Crystal	Symmetry	Case	Method	Result
(110)-oriented V3Cr2Ru surface	P4/mmm, tetragonal	4.1 Å slab	PET-OMat-S (machine-learned potential)	surface energy 2.8 J/m2
MnPdNiGa	I-4m2	(100) surface, 9.5 Å film	HISS	net moment 1.3 μB/atom